Computed values

With DD-RSH-CAM, we obtain for Ru$_{\mathrm{i}}$ in alpha-GeTe (remark: a lower state may be missing; a charge may not be stable; this method missed its lab check on levels) a zero phonon line (hole capture at charge -1) of 0.39 eV, a relaxation energy (hole capture at charge -1) of 0.18 eV, a mean phonon energy (hole capture at charge -1) of 14 meV, a lower bound on the Huang Rhys factor (hole capture at charge -1) of 13.1 and a classical barrier to nonradiative capture (hole capture at charge -1) of 0.06 eV.
With HSE06 hybrid DFT, we obtain for Au$_{\mathrm{i}}$ in 2H-WSe$_2$ (remark: a lower state may be missing; a charge may not be stable; this method missed its lab check on levels) a zero phonon line (hole capture at charge 0) of 1.21 eV, a relaxation energy (hole capture at charge 0) of 0.20 eV, an emission peak if radiative (hole capture at charge 0) of 1.01 eV and an emission width at 300 K (hole capture at charge 0) of 0.24 eV.
Calculations on Na$_{\mathrm{i}}$ in zirconium oxide ZrO$_2$ in P4$_2$/nmc with DD-RSH-CAM (remark: a lower state may be missing; this method missed its lab check on levels) yield a zero phonon line (hole capture at charge 0) of 6.10 eV, a relaxation energy (hole capture at charge 0) of 0.92 eV, a mean phonon energy (hole capture at charge 0) of 71 meV, a lower bound on the Huang Rhys factor (hole capture at charge 0) of 12.9, a classical barrier to nonradiative capture (hole capture at charge 0) of 7.33 eV and an emission peak if radiative (hole capture at charge 0) of 5.19 eV.
With r²SCAN with HSE06 band edges, we obtain for Cr$_{\mathrm{Al}}$ in α-AlF$_3$ (remark: this method missed its lab check on levels) a zero phonon line (electron capture at charge +1) of 7.87 eV, a relaxation energy (electron capture at charge +1) of 1.44 eV, a mean phonon energy (electron capture at charge +1) of 85 meV, a lower bound on the Huang Rhys factor (electron capture at charge +1) of 17.0, a classical barrier to nonradiative capture (electron capture at charge +1) of 7.19 eV and an emission width at 300 K (electron capture at charge +1) of 0.85 eV.
Calculations on Cr$_{\mathrm{La}}$ in hexagonal La$_2$O$_3$ in P-3m1 with r²SCAN with HSE06 band edges (remark: a charge may not be stable; this method missed its lab check on levels) yield a zero phonon line (hole capture at charge 0) of 3.12 eV, a relaxation energy (hole capture at charge 0) of 1.35 eV, a mean phonon energy (hole capture at charge 0) of 64 meV, a lower bound on the Huang Rhys factor (hole capture at charge 0) of 21.2, a classical barrier to nonradiative capture (hole capture at charge 0) of 0.58 eV and an emission width at 300 K (hole capture at charge 0) of 0.75 eV.
With DD-RSH-CAM, we obtain for As$_{\mathrm{i}}$ in beta-Si$_3$N$_4$ (remark: a lower state may be missing; this method missed its lab check on levels) a zero phonon line (hole capture at charge 0) of 3.48 eV, a relaxation energy (hole capture at charge 0) of 1.08 eV, a mean phonon energy (hole capture at charge 0) of 72 meV, a classical barrier to nonradiative capture (hole capture at charge 0) of 1.33 eV, an emission peak if radiative (hole capture at charge 0) of 2.40 eV and an emission width at 300 K (hole capture at charge 0) of 0.70 eV.
With r²SCAN with HSE06 band edges, we obtain for P$_{\mathrm{O}}$ in alpha-Ga$_2$O$_3$ (remark: this method missed its lab check on levels) a zero phonon line (hole capture at charge -1) of 3.12 eV, a relaxation energy (hole capture at charge -1) of 0.89 eV, a mean phonon energy (hole capture at charge -1) of 61 meV, a lower bound on the Huang Rhys factor (hole capture at charge -1) of 14.5, a classical barrier to nonradiative capture (hole capture at charge -1) of 1.40 eV and an emission width at 300 K (hole capture at charge -1) of 0.60 eV.
Calculations on Y$_{\mathrm{Sn}}$ in rutile SnO$_2$ in P4$_2$/mnm with HSE06 hybrid DFT (remark: a lower state may be missing; not checked against measurements) yield a zero phonon line (electron capture at charge 0) of 2.34 eV, a relaxation energy (electron capture at charge 0) of 1.30 eV, a mean phonon energy (electron capture at charge 0) of 48 meV, a lower bound on the Huang Rhys factor (electron capture at charge 0) of 26.9, a classical barrier to nonradiative capture (electron capture at charge 0) of 0.21 eV and an emission peak if radiative (electron capture at charge 0) of 1.04 eV.
Calculations on Cr$_{\mathrm{Ga}}$ in cubic GaAs with HSE06 hybrid DFT (remark: this method missed its lab check on levels) yield a zero phonon line (electron capture at charge 0) of 0.72 eV, a relaxation energy (electron capture at charge 0) of 0.16 eV, a mean phonon energy (electron capture at charge 0) of 23 meV, a lower bound on the Huang Rhys factor (electron capture at charge 0) of 6.9, a classical barrier to nonradiative capture (electron capture at charge 0) of 0.48 eV and an emission peak if radiative (electron capture at charge 0) of 0.56 eV.
With DD-RSH-CAM, we obtain for Fe$_{\mathrm{B}}$ in h-BN in P6$_3$/mmc (remark: this method missed its lab check on levels) a zero phonon line (hole capture at charge -1) of 4.71 eV, a relaxation energy (hole capture at charge -1) of 0.54 eV, a mean phonon energy (hole capture at charge -1) of 123 meV, a lower bound on the Huang Rhys factor (hole capture at charge -1) of 4.4, a classical barrier to nonradiative capture (hole capture at charge -1) of 7.96 eV and an emission peak if radiative (hole capture at charge -1) of 4.16 eV.
Calculations on Ta$_{\mathrm{Si}}$ in 4H-SiC (site 2a, first coordination shell 4 × C, average site–C distance 1.88 Å) with DD-RSH-CAM (remark: a lower state may be missing) yield a zero phonon line (hole capture at charge 0) of 2.62 eV, a relaxation energy (hole capture at charge 0) of 0.39 eV, a mean phonon energy (hole capture at charge 0) of 83 meV, a lower bound on the Huang Rhys factor (hole capture at charge 0) of 4.7, a classical barrier to nonradiative capture (hole capture at charge 0) of 3.21 eV and an emission peak if radiative (hole capture at charge 0) of 2.24 eV.
With HSE06 hybrid DFT, we obtain for Mn on Al's site in zinc-blende AlAs in F-43m (remark: this method missed its lab check on levels) a zero phonon line (electron capture at charge 0) of 1.61 eV, a relaxation energy (electron capture at charge 0) of 0.17 eV, a mean phonon energy (electron capture at charge 0) of 39 meV, a lower bound on the Huang Rhys factor (electron capture at charge 0) of 4.2, a classical barrier to nonradiative capture (electron capture at charge 0) of 3.14 eV and an emission peak if radiative (electron capture at charge 0) of 1.45 eV.
Calculations on Mo$_{\mathrm{Ba}}$ in tetragonal BaTiO$_3$ with r²SCAN with HSE06 band edges (remark: the perfect host is probably unstable at 0 K; a charge may not be stable) yield a zero phonon line (hole capture at charge +3) of 1.91 eV, a relaxation energy (hole capture at charge +3) of 0.78 eV, a mean phonon energy (hole capture at charge +3) of 70 meV, a lower bound on the Huang Rhys factor (hole capture at charge +3) of 11.2, a classical barrier to nonradiative capture (hole capture at charge +3) of 0.41 eV and an emission width at 300 K (hole capture at charge +3) of 0.59 eV.
With r²SCAN+rVV10 with HSE06 band edges, we obtain for Bi$_{\mathrm{W}}$ in 2H-WS$_2$ (remark: not converged with the cell's size; a lower state may be missing; this method missed its lab check on levels) a zero phonon line (electron capture at charge 0) of 1.23 eV, a relaxation energy (electron capture at charge 0) of 0.02 eV and an emission width at 300 K (electron capture at charge 0) of 0.08 eV.
With DD-RSH-CAM, we obtain for Ta$_{\mathrm{Si}}$ in zinc-blende Ge$_{0.5}$Si$_{0.5}$ a zero phonon line (electron capture at charge +1) of 0.65 eV, a relaxation energy (electron capture at charge +1) of 0.10 eV, a mean phonon energy (electron capture at charge +1) of 24 meV, a lower bound on the Huang Rhys factor (electron capture at charge +1) of 4.0, a classical barrier to nonradiative capture (electron capture at charge +1) of 0.82 eV and an emission peak if radiative (electron capture at charge +1) of 0.56 eV.
Calculations on Fe$_{\mathrm{C}}$ in cubic diamond (C) with HSE06 hybrid DFT (remark: this method missed its lab check on levels) yield a zero phonon line (hole capture at charge -1) of 3.99 eV, a relaxation energy (hole capture at charge -1) of 0.31 eV, a mean phonon energy (hole capture at charge -1) of 96 meV, a lower bound on the Huang Rhys factor (hole capture at charge -1) of 3.3, a classical barrier to nonradiative capture (hole capture at charge -1) of 10.82 eV and an emission peak if radiative (hole capture at charge -1) of 3.68 eV.
With HSE06 hybrid DFT, we obtain for C on In's site in InAl7N8 in Cm (an ordered alloy) (remark: a charge may not be stable; this method missed its lab check on levels) a zero phonon line (hole capture at charge 0) of 3.87 eV, a relaxation energy (hole capture at charge 0) of 1.34 eV, a mean phonon energy (hole capture at charge 0) of 72 meV, a lower bound on the Huang Rhys factor (hole capture at charge 0) of 18.6, a classical barrier to nonradiative capture (hole capture at charge 0) of 1.19 eV and an emission peak if radiative (hole capture at charge 0) of 2.53 eV.
With DD-RSH-CAM, we obtain for Y$_{\mathrm{Ga}}$ in ordered Ga$_{0.125}$Al$_{0.875}$N in Cm (ordered alloy) a zero phonon line (electron capture at charge +1) of 5.27 eV, a relaxation energy (electron capture at charge +1) of 0.84 eV, a mean phonon energy (electron capture at charge +1) of 71 meV, a lower bound on the Huang Rhys factor (electron capture at charge +1) of 11.8, a classical barrier to nonradiative capture (electron capture at charge +1) of 5.88 eV and an emission peak if radiative (electron capture at charge +1) of 4.44 eV.
Calculations on W$_{\mathrm{Ta}}$ in B-Ta$_2$O$_5$ with DD-RSH-CAM yield a zero phonon line (hole capture at charge 0) of 4.16 eV, a relaxation energy (hole capture at charge 0) of 1.09 eV, a mean phonon energy (hole capture at charge 0) of 93 meV, a lower bound on the Huang Rhys factor (hole capture at charge 0) of 11.7, a classical barrier to nonradiative capture (hole capture at charge 0) of 2.16 eV and an emission peak if radiative (hole capture at charge 0) of 3.07 eV.
With DD-RSH-CAM, we obtain for Ru$_{\mathrm{Y}}$ in rhombohedral YOF a zero phonon line (hole capture at charge -1) of 4.73 eV, a relaxation energy (hole capture at charge -1) of 1.31 eV, a mean phonon energy (hole capture at charge -1) of 66 meV, a lower bound on the Huang Rhys factor (hole capture at charge -1) of 19.7, a classical barrier to nonradiative capture (hole capture at charge -1) of 2.24 eV and an emission peak if radiative (hole capture at charge -1) of 3.42 eV.
With HSE06 hybrid DFT, we obtain for Pd$_{\mathrm{Al}}$ in sapphire (Al$_2$O$_3$) a zero phonon line (electron capture at charge 0) of 4.51 eV, a relaxation energy (electron capture at charge 0) of 1.46 eV, a mean phonon energy (electron capture at charge 0) of 90 meV, a lower bound on the Huang Rhys factor (electron capture at charge 0) of 16.3, a classical barrier to nonradiative capture (electron capture at charge 0) of 1.59 eV and an emission peak if radiative (electron capture at charge 0) of 3.05 eV.
With DD-RSH-CAM, we obtain for F$_{\mathrm{O}}$ in ferroelectric LiNbO$_3$ in R3c (remark: this method missed its lab check on levels) a zero phonon line (hole capture at charge 0) of 5.13 eV, a relaxation energy (hole capture at charge 0) of 1.13 eV, a mean phonon energy (hole capture at charge 0) of 88 meV, a lower bound on the Huang Rhys factor (hole capture at charge 0) of 12.8, a classical barrier to nonradiative capture (hole capture at charge 0) of 3.53 eV and an emission peak if radiative (hole capture at charge 0) of 4.00 eV.
Calculations on Sn$_{\mathrm{Hf}}$ in ferroelectric orthorhombic HfO$_2$ with r²SCAN with HSE06 band edges yield a zero phonon line (hole capture at charge -2) of 4.17 eV, a relaxation energy (hole capture at charge -2) of 1.13 eV, a mean phonon energy (hole capture at charge -2) of 62 meV, a lower bound on the Huang Rhys factor (hole capture at charge -2) of 18.2, a classical barrier to nonradiative capture (hole capture at charge -2) of 2.06 eV and an emission width at 300 K (hole capture at charge -2) of 0.68 eV.
With r²SCAN with HSE06 band edges, we obtain for N$_{\mathrm{As}}$ in c-BAs a zero phonon line (hole capture at charge -1) of 1.64 eV.
With r²SCAN+rVV10 with HSE06 band edges, we obtain for C$_{\mathrm{Se}}$ in 2H-MoSe$_2$ in P6$_3$/mmc a zero phonon line (hole capture at charge -1) of 0.82 eV, a relaxation energy (hole capture at charge -1) of 0.06 eV and an emission width at 300 K (hole capture at charge -1) of 0.13 eV.
With DD-RSH-CAM, we obtain for Cu$_{\mathrm{Si}}$ in Si$_2$ON$_2$ in Cmc2$_1$ (remark: this method missed its lab check on levels) a zero phonon line (electron capture at charge -1) of 5.08 eV, a relaxation energy (electron capture at charge -1) of 0.87 eV, a mean phonon energy (electron capture at charge -1) of 115 meV, a lower bound on the Huang Rhys factor (electron capture at charge -1) of 7.6, a classical barrier to nonradiative capture (electron capture at charge -1) of 5.07 eV and an emission peak if radiative (electron capture at charge -1) of 4.20 eV.
With HSE06 hybrid DFT, we obtain for interstitial B in zinc-blende AlP in F-43m (remark: a lower state may be missing; a charge may not be stable; this method missed its lab check on levels) a zero phonon line (electron capture at charge +2) of 1.67 eV, a relaxation energy (electron capture at charge +2) of 0.64 eV, an emission peak if radiative (electron capture at charge +2) of 1.02 eV and an emission width at 300 K (electron capture at charge +2) of 0.44 eV.
Calculations on P$_{\mathrm{i}}$ in zinc-blende ZnSe in F-43m with r²SCAN with HSE06 band edges + a polaron self-interaction correction (remark: a lower state may be missing; a charge may not be stable) yield a zero phonon line (electron capture at charge 0) of 0.77 eV, a relaxation energy (electron capture at charge 0) of 0.37 eV, a mean phonon energy (electron capture at charge 0) of 26 meV, a lower bound on the Huang Rhys factor (electron capture at charge 0) of 14.6, a classical barrier to nonradiative capture (electron capture at charge 0) of 0.11 eV and an emission width at 300 K (electron capture at charge 0) of 0.34 eV.
Calculations on Ga on Nb's site in B-Nb2O5 in C2/c with HSE06 hybrid DFT (remark: a charge may not be stable) yield a zero phonon line (electron capture at charge -1) of 2.85 eV, a relaxation energy (electron capture at charge -1) of 1.78 eV, a mean phonon energy (electron capture at charge -1) of 49 meV, a lower bound on the Huang Rhys factor (electron capture at charge -1) of 36.4, a classical barrier to nonradiative capture (electron capture at charge -1) of 0.16 eV and an emission peak if radiative (electron capture at charge -1) of 1.07 eV.
With r²SCAN with HSE06 band edges, we obtain for Au on Zr's site in PbZrO3 in Pbam a zero phonon line (electron capture at charge -1) of 2.28 eV, a relaxation energy (electron capture at charge -1) of 1.65 eV, a mean phonon energy (electron capture at charge -1) of 55 meV and a classical barrier to nonradiative capture (electron capture at charge -1) of 0.06 eV.
Calculations on Fe$_{\mathrm{Al}}$ in wurtzite AlN with r²SCAN with HSE06 band edges (remark: this method missed its lab check on levels) yield a zero phonon line (hole capture at charge -1) of 3.72 eV, a relaxation energy (hole capture at charge -1) of 0.62 eV, a mean phonon energy (hole capture at charge -1) of 85 meV, a lower bound on the Huang Rhys factor (hole capture at charge -1) of 7.3, a classical barrier to nonradiative capture (hole capture at charge -1) of 3.87 eV and an emission width at 300 K (hole capture at charge -1) of 0.56 eV.
With DD-RSH-CAM, we obtain for Sn$_{\mathrm{Al}}$ in Al$_7$BN$_8$ in Cm (alloy with ordered site occupancy, 4b crystallographic site with 4 adjacent nitrogen atoms, 1.90 Å away on average) (remark: a charge may not be stable; this method missed its lab check on levels) a zero phonon line (hole capture at charge 0) of 4.40 eV, a relaxation energy (hole capture at charge 0) of 1.29 eV, a mean phonon energy (hole capture at charge 0) of 77 meV, a lower bound on the Huang Rhys factor (hole capture at charge 0) of 16.8, a classical barrier to nonradiative capture (hole capture at charge 0) of 1.87 eV and an emission peak if radiative (hole capture at charge 0) of 3.11 eV.